Simulation summary

| crystal | case | theory | remark | result |
|---|---|---|---|---|
| Y-doped polar orthorhombic ZrO₂ (Pca2₁) with Y on 12.5% of cation sites and charge-compensating vacancies on 3.12% of O sites | coherently strained (111) film, +2% biaxial, disorder represented by one Zr₂₈Y₄O₆₂ quasirandom cell, single ferroelectric domain, 1-axis long, 3-axis parallel to the fluorite-referenced polarization | DFT-PBEsol | not checked against measurements; the polar phase is strongly distorted; a more distorted form of the stress-free polar phase is lower | piezoelectric stress coefficient e31 -0.64 C m⁻²; piezoelectric stress coefficient e32 -1.46 C m⁻²; piezoelectric stress coefficient e15 0.03 C m⁻²; piezoelectric stress coefficient e24 0.94 C m⁻² |
| polar orthorhombic ZrO₂ (space group Pca2_1) with 9.38% of the cations replaced by Al and 9.38% by V | fully relaxed, one Zr₂₆Al₃V₃O₆₄ special quasirandom structure (SQS), single-domain, x_1 along the long axis and x_3 along P, with P referenced to fluorite | DFT-PBEsol | not checked against measurements | piezoelectric stress coefficient e31 -1.46 C m⁻²; piezoelectric stress coefficient e32 -1.26 C m⁻²; piezoelectric stress coefficient e15 -0.15 C m⁻²; piezoelectric stress coefficient e24 0.78 C m⁻² |
| w-Al₀.₆₇Sc₀.₃₃N:B with B at 8.33% of cation sites | (0001) layer biaxially strained by +3%, one quasi-random Al₂₈Sc₁₆B₄N₄₈ structure, one polar domain | DFT-PBEsol | not checked against measurements | piezoelectric stress coefficient e31 -0.77 C m⁻²; piezoelectric stress coefficient e15 -0.09 C m⁻²; effective e31 of a clamped film -5.07 C m⁻² |
| wurtzite-structure GaN containing 16.7 at.% calcium and 16.7 at.% silicon relative to total cations | zero external stress, random alloy modelled by one Ga₃₂Ca₈Si₈N₄₈ SQS, no domain walls | DFT (LDA) | not checked against measurements | piezoelectric stress coefficient e31 -0.49 C m⁻²; piezoelectric stress coefficient e15 -0.34 C m⁻²; effective e31 of a clamped film -0.81 C m⁻² |
| polar orthorhombic (Pca21) Hf0.5Zr0.5O2 with Y on 12.5% of the cation sites, Ge on 6.25% of the cation sites and compensating vacancies on 3.12% of the O sites | stress-free, one quasi-random Hf13Zr13Y4Ge2O62 cell, single domain, axis 1 the long one and 3 along the polarization as counted from fluorite | DFT (LDA) | not checked against measurements | piezoelectric stress coefficient e31 -0.01 C m⁻²; piezoelectric stress coefficient e32 -1.00 C m⁻²; piezoelectric stress coefficient e15 0.09 C m⁻²; piezoelectric stress coefficient e24 0.79 C m⁻² |
| Sr-doped polar orthorhombic ZrO₂ (Pca2₁) with Sr on 3.12% of cation sites and charge-compensating vacancies on 1.56% of O sites | coherently strained (001) film, -2% biaxial, disorder represented by one Zr₃₁SrO₆₃ quasirandom cell, single ferroelectric domain, 1-axis long, 3-axis parallel to the fluorite-referenced polarization | r²SCAN+rVV10 | not checked against measurements | piezoelectric stress coefficient e31 -0.76 C m⁻²; piezoelectric stress coefficient e32 -2.12 C m⁻²; piezoelectric stress coefficient e15 -0.06 C m⁻²; piezoelectric stress coefficient e24 0.75 C m⁻² |
| Be-doped polar orthorhombic ZrO₂ (Pca2₁) with Be on 3.12% of cation sites and charge-compensating vacancies on 1.56% of O sites | coherently strained (111) film, 0% biaxial, disorder represented by one Zr₃₁BeO₆₃ quasirandom cell, single ferroelectric domain, 1-axis long, 3-axis parallel to the fluorite-referenced polarization | DFT (LDA) | not checked against measurements | piezoelectric stress coefficient e31 -0.56 C m⁻²; piezoelectric stress coefficient e32 -2.77 C m⁻²; piezoelectric stress coefficient e15 0.46 C m⁻²; piezoelectric stress coefficient e24 0.97 C m⁻² |
| polar orthorhombic ZrO₂ (space group Pca2_1) with 12.5% of the cations replaced by Ga and 12.5% by Ta | fully relaxed, one Zr₂₄Ga₄Ta₄O₆₄ special quasirandom structure (SQS), single-domain, x_1 along the long axis and x_3 along P, with P referenced to fluorite | DFT-PBEsol | not checked against measurements; linear only in small strains | piezoelectric stress coefficient e31 -3.62 C m⁻²; piezoelectric stress coefficient e32 -2.93 C m⁻²; piezoelectric stress coefficient e15 -0.50 C m⁻²; piezoelectric stress coefficient e24 0.95 C m⁻² |
| wurtzite-structure Al₀.₆₇Sc₀.₃₃N containing 8.33 at.% zinc and 8.33 at.% titanium relative to total cations | zero external stress, random alloy modelled by one Al₂₄Sc₁₆Ti₄Zn₄N₄₈ SQS, no domain walls | DFT-PBEsol | not checked against measurements | piezoelectric stress coefficient e31 -0.77 C m⁻²; piezoelectric stress coefficient e15 -0.19 C m⁻²; effective e31 of a clamped film -4.35 C m⁻² |
| Al-doped polar orthorhombic ZrO₂ (Pca2₁) with Al on 6.25% of cation sites and charge-compensating vacancies on 1.56% of O sites | coherently strained (111) film, -1% biaxial, disorder represented by one Zr₃₀Al₂O₆₃ quasirandom cell, single ferroelectric domain, 1-axis long, 3-axis parallel to the fluorite-referenced polarization | DFT-r2SCAN | not checked against measurements; the polar phase is strongly distorted | piezoelectric stress coefficient e31 -0.49 C m⁻²; piezoelectric stress coefficient e32 -2.33 C m⁻²; piezoelectric stress coefficient e15 0.06 C m⁻²; piezoelectric stress coefficient e24 1.09 C m⁻² |
| wurtzite-structure Al₀.₇₅Sc₀.₂₅N with 6.25% cation-site occupancy by zirconium and 2.08% charge-compensating metal-site vacancies | (0001) layer biaxially strained by +3%, one quasi-random Al₃₂Sc₁₂Zr₃N₄₈ structure, one polar domain | DFT (LDA) | not checked against measurements | piezoelectric stress coefficient e31 -0.77 C m⁻²; piezoelectric stress coefficient e15 -0.07 C m⁻²; effective e31 of a clamped film -5.19 C m⁻² |
| wurtzite AlN with Li on 16.7% of the cation sites and Ta on 16.7% of the cation sites | stress-free, one quasi-random Al32Li8Ta8N48 cell, single domain | r²SCAN+rVV10 | not checked against measurements | piezoelectric stress coefficient e31 -0.51 C m⁻²; piezoelectric stress coefficient e15 -0.11 C m⁻²; effective e31 of a clamped film -2.79 C m⁻² |
| Ca-doped polar orthorhombic HfO₂ (Pca2₁) with Ca on 3.12% of cation sites and charge-compensating vacancies on 1.56% of O sites | coherently strained (111) film, +3% biaxial, disorder represented by one Hf₃₁CaO₆₃ quasirandom cell, single ferroelectric domain, 1-axis long, 3-axis parallel to the fluorite-referenced polarization | DFT (LDA) | not checked against measurements | piezoelectric stress coefficient e31 -1.78 C m⁻²; piezoelectric stress coefficient e32 -1.53 C m⁻²; piezoelectric stress coefficient e15 -0.24 C m⁻²; piezoelectric stress coefficient e24 0.93 C m⁻² |
| Gd-doped polar orthorhombic Hf₀.₂₅Zr₀.₇₅O₂ (Pca2₁) with Gd on 12.5% of cation sites and charge-compensating vacancies on 3.12% of O sites | fully relaxed, one Zr₂₁Hf₇Gd₄O₆₂ special quasirandom structure (SQS), single-domain, x_1 along the long axis and x_3 along P, with P referenced to fluorite | r²SCAN+rVV10 | not checked against measurements; the polar phase is strongly distorted; a more distorted form of the stress-free polar phase is lower; linear only in small strains | piezoelectric stress coefficient e31 -1.48 C m⁻²; piezoelectric stress coefficient e32 -1.06 C m⁻²; piezoelectric stress coefficient e15 0.05 C m⁻²; piezoelectric stress coefficient e24 0.78 C m⁻² |
| polar orthorhombic (Pca21) ZrO2 with Sc on 6.25% of the cation sites and compensating vacancies on 1.56% of the O sites | (001) film at -3% biaxial strain, one quasi-random Zr30Sc2O63 cell, single domain, axis 1 the long one and 3 along the polarization as counted from fluorite | DFT (LDA) | not checked against measurements | piezoelectric stress coefficient e31 0.27 C m⁻²; piezoelectric stress coefficient e32 -2.10 C m⁻²; piezoelectric stress coefficient e15 0.15 C m⁻²; piezoelectric stress coefficient e24 1.08 C m⁻² |
| wurtzite-structure AlN containing 33.3 at.% calcium and 16.7 at.% tantalum relative to total cations | zero external stress, random alloy modelled by one Al₂₄Ca₁₆Ta₈N₄₈ SQS, no domain walls | DFT-PBEsol | not checked against measurements | piezoelectric stress coefficient e31 -0.41 C m⁻²; piezoelectric stress coefficient e15 -0.27 C m⁻²; effective e31 of a clamped film -2.15 C m⁻² |